rSCAN gives Cd4SSe2Te (R3m) an electronic DOS in a window of about ±0.2 eV centered on the Fermi energy of 0.138 states/eV per atom.
r2SCAN gives intermetallic Ba$_4$Tl$_3$InBi$_4$ (Cm) a volume of 40.5 Å³ per atom.
evGW0@r2SCAN gives K$_4$Pd$_2$SO$_5$ (Cm) a calculated energy band gap of 2.24 eV.
LAK predicts that intermetallic ScRhPtZn (F$\bar{4}$3m) has a volume of 15.9 Å³ per atom.
PBEsol predicts that Ba$_2$BiNbO$_6$ (barium bismuth niobium oxide) (C2/m) has a G$_H$ of 43.70 GPa, an E$_{VRH}$ of 118.1 GPa, an isotropic Poisson ratio (VRH) of 0.351, a longitudinal wave velocity of the polycrystalline aggregate of 5.142 km s⁻¹ and an aggregate shear-wave velocity V$_S$ of 2.462 km s⁻¹.
PBEsol on HSE06 bands + SOC predicts that 2H-WSe$_2$ (+1% uniaxial strain along [11-20]) has a spherically averaged electron mobility μ$_n$ (300 K) of 195.6 cm² V⁻¹ s⁻¹, an electron mobility along the stress direction at room temperature of 191.0 cm² V⁻¹ s⁻¹, a μ$_p$ at room temperature (isotropic average) of 493.4 cm² V⁻¹ s⁻¹, a hole mobility along the stress direction at room temperature of 601.7 cm² V⁻¹ s⁻¹ and an average μ$_h$ normal to the stress axis at room temperature of 439.2 cm² V⁻¹ s⁻¹. Experimentally, WSe2 (P63/mmc) has a hole mobility of 200 cm²/(V s) (single crystal, 1e+17 carriers per cm³, p-type, as-grown). Experimentally, unstrained WSe2 (P63/mmc) has an electron mobility of 100 cm²/(V s).
B1WC gives 3R-MoS$_2$ (-2.4% biaxial strain in the (0001) plane, other dimensions held) a calculated energy band gap of 1.66 eV.
PBEsol gives intermetallic PtRh (Pmmn) an electronic DOS in a window of about ±0.2 eV centered on the Fermi energy of 1.649 states/eV per atom, a mean Fermi speed of 3.402 10⁵ m/s, a G$_H$ of 127.2 GPa, an E$_{VRH}$ of 333.4 GPa, an isotropic Poisson ratio (VRH) of 0.310 and a longitudinal wave velocity of the polycrystalline aggregate of 5.164 km s⁻¹.
vdW-DF2 predicts that BaSrCdF6 (Imm2) has a volume of 17.4 Å³ per atom.
LDA gives B19 MoIr an electronic DOS in a window of about ±0.2 eV centered on the Fermi energy of 0.663 states/eV per atom and a mean Fermi speed of 5.833 10⁵ m/s.
WC gives GaIn2BP4 (Amm2) a calculated energy band gap of 0.23 eV.
PET-OMAD-S (machine-learned potential) gives ScHfZr3 (Cm) a formation energy per atom of 0.02 eV/atom.